DFT results

clean InP(110) surface, As atom (bonded to 3 H, and to In of the surface) of intact adsorbed AsH3, areal coverage of 0.68 per square nanometer by HSE06 ΔSCF on r2SCAN+rVV10 geometries (remark: not checked against measurements) → As 3d5/2 binding energy shift relative to As bonded to 3 H in gas-phase AsH3 -0.76 eV
one S atom on free-standing graphene with a four-atom hole (one C and its three neighbours), at its landing site by r2SCAN+rVV10 (remark: bonds of the sheet break open) → out-of-plane distance from the sheet's midplane 0.57 angstrom, Bader effective charge of S 0.50 e, local magnetic moment of S (PAW sphere) 0.00 Bohr magnetons, distance d(S–C) from the guest S to the sheet's closest C 1.68 angstrom, largest sheet-atom displacement 0.51 angstrom, total spin moment Ms 0.00 Bohr magnetons
cyclic C(CH2)CHCHCHCH adsorbed on the Ir(100) surface by r2SCAN+rVV10//rev-vdW-DF2 (remark: the same calculation in rev-vdW-DF2 missed its lab check) → binding energy to the surface (negative if bound) -4.88 eV, formation energy referenced to gas-phase CH4 and H2 3.96 eV
amorphous Ga-Zn oxide (Ga:Zn = 2:1), O atom (bonded to 2 Ga and 1 Zn; 3.19 Å from the defect) at an O vacancy (charge +2; the missing O was bonded to 2 Ga and 1 Zn; nearest metals Ga at 2.0 Å, Ga at 2.3 Å, Zn at 2.5 Å, Ga at 3.1 Å and Ga at 3.4 Å) by LAK on r2SCAN geometries (remark: such values missed their lab check; a learned potential made the glass; includes a lasting rearrangement of the glass) → electric quadrupole coupling constant C_Q of the O-17 nucleus 4.19 MHz
pristine Co(0001), surface Co atom (bonded to 9 Co, and to W of the adsorbate; 0.1 Å below the adsorbate-free surface's top heavy atom) beside intact adsorbed WCl5, areal coverage of 1.19 per square nanometer by RPBE ΔSCF on r2SCAN+rVV10 geometries (remark: its lab check passed, but had no case like this; about the mean of a spin-split line) → Co 2p3/2 binding energy shift relative to the substrate peak 0.01 eV
a-In–Ga–Zn–O with cation ratio In:Ga:Zn = 1:4:1, O atom (bonded to 1 In and 2 Ga; 2.76 Å from the defect) at an O vacancy (charge 0; the missing O was bonded to 1 In and 2 Ga; nearest metals Ga at 1.3 Å, In at 1.9 Å, Ga at 2.0 Å, Zn at 3.3 Å and Ga at 3.4 Å) by DFT-r2SCAN (remark: such values missed their lab check; a learned potential made the glass) → electric quadrupole coupling constant C_Q of the O-17 nucleus 5.16 MHz, EFG asymmetry parameter η 0.39
pristine Ta(110), ordered monolayer of the carboxylic acid C3H6O2 (R-COOH → RCOO* + ½ H2, R = ethyl), 5.21 × 10¹⁴ molecules/cm², 2 per cell by rev-vdW-DF2 (remark: not checked against measurements) → work function Φ of the uncoated substrate 5.02 eV
zinc blende SiC, Li(Si) defect, net charge: -1, unpaired electrons: 2, free-carrier scattering omitted by PBEsol (partly with r2SCAN force constants) + T-matrix and Boltzmann transport (remark: the same calculation in r2SCAN missed its lab check on dopants that give free carriers; the defect's scattering is probably a little low; leaves out scattering by the defect's spin or reorientation; may not be converged in the phonon mesh; rough, as its electronic state depends on the k-points; sensitive to a small gap between the defect's levels) → κL at 300 K with 1 × 10¹⁷ defects/cm³ 482 W m-1 K-1, phonon heat conductivity for 1 × 10¹⁸ defects per cubic centimetre at 300 K 472 W m-1 K-1, lattice thermal conductivity at 300 K for a defect concentration of 1 × 10¹⁹ cm⁻³ 402 W m-1 K-1, lattice thermal conductivity at 300 K for a defect concentration of 1 × 10²⁰ cm⁻³ 218 W m-1 K-1, lattice thermal conductivity at 300 K for a defect concentration of 1 × 10²¹ cm⁻³ 83.5 W m-1 K-1
(101) face of alpha-cristobalite SiO2 carrying 4.9 hydroxyls per square nanometre as single silanols, O atom (in GeH3O3; bonded to H and O; accepting an H bond from O, donating an H bond to O) of the adsorbed product of the step O-GeH3* + O3 → O-GeH2(OOOH)* (earlier: Ge2H6 binds at O-H and loses GeH3 as GeH4; GeH3 = germyl), areal coverage of 0.61 per square nanometer by HSE06 ΔSCF on r2SCAN+rVV10 geometries (remark: not checked against measurements; the product may have lower forms) → O 1s BE shift (reference: O attached to O in O3 vapor) -2.19 eV
polar orthorhombic (Pca21) Hf0.5Zr0.5O2 with Sr on 6.25% of the cation sites and compensating vacancies on 3.12% of the O sites, clamped to the polar phase's (111) plane at -2% biaxial strain, in its own lowest orientation, one quasi-random Hf15Zr15Sr2O62 cell by r2SCAN+rVV10 → average effective coordination number of O 3.3, mean bond length at O sites 2.121 angstrom
a C dangling bond (backed by three Si) with added OH near the interface of Al2O3 on 4H-SiC(0001), 1.1 Å into the 4H-SiC from interface 2, the C face, (000-1), of 4H-SiC against Al2O3 by TASK (remark: one site in one model; one charge is only metastable; a lower structure may be missing; the passivant also bonds to other atoms; the passivant doesn't stay bonded at the defect; the defect moves or rebonds away from this site; its depth differs with its charge; the same calculation in HSE06 missed its lab check) → ε(+2/+1) − E_VBM, 4H-SiC -0.40 eV
CdTe, V(Cd)-V(Te) associate, defect charge of +2 by DFT-r2SCAN (remark: such values missed their lab check, which had only other elements) → tellurium 3d initial-state chemical shift in binding energy, referenced to the perfect lattice and averaged over the 2 atoms in the higher-valued of 2 distinct sets lying 4.9 Å from the centre of the defect 0.69 eV, initial-state Cd 3d core-level shift (CLS) in binding energy vs. pristine bulk, mean over 2 atoms 5.3 Å from the defect centre 0.81 eV, Cd 3d binding energy shift relative to defect-free bulk in the initial-state approximation (single atom 5.7 Å from the defect centre) 0.14 eV, initial-state Cd 3d core-level shift (CLS) in binding energy vs. pristine bulk, mean over 2 atoms 5.8 Å from the defect centre 0.33 eV
GaN, Si(Ga)-F(i) associate, charge 0, Cs symmetry, local vibrational mode: the 9th highest of 10 found about its light atoms, in a phonon gap by DFT-r2SCAN (remark: further local modes may be missing) → mode KE fraction on one Ga (2.02 Å from defect F) 0.05, KE(N)/KE(mode) for N at 1.83 Å from defect Si (lower ratio of 2 such atoms) 0.04, squared amplitude of the normalised mass-weighted eigenvector on one N atom at a distance of 1.85 Å from the defect Si 0.03, polar angle θ of the displacement relative to c (defect F) 66 °
hexagonal La2O3, Cr(La) defect, charge -1, spin 2, about C1 symmetry, nucleus: O with 1 Cr at 2.00 Å and 3 La at 2.34 to 2.49 Å, 2.0 Å from the atom with the most spin, mean of 2 alike by r2SCAN on HSE06 geometries (remark: in a test radical the isotropic part was over 25% off the all-electron value) → ¹⁷O hyperfine coupling (Axx + Ayy + Azz)/3 -0.39 MHz, ¹⁷O dipolar hyperfine coupling T (A∥ = a_iso + 2T) 1.30 MHz
Ru diffusion along the coincident-site Cu(111)/TaN(0001) heterointerface (N-terminated, WC-type TaN), 4:3 surface unit cells, twist angle 30°, in-plane strain in TaN of -0.6% and -0.6% by DFT-r2SCAN (remark: this method missed its lab check; an idealized interface) → E_seg relative to the most stable bulk Cu site (negative = bound) -0.24 eV
Nb4N3 (#139), Y diffusing by the vacancy mechanism, substitutional on the Nb site, paired with V_Nb by DFT-r2SCAN → q_Bader(Y) at the transition state 1.73 e, Y magnetic moment at the saddle point 0 Bohr magnetons, saddle-point relaxation volume 9.4 Å^3, shortest Y-N interatomic distance at the saddle point 2.07 angstrom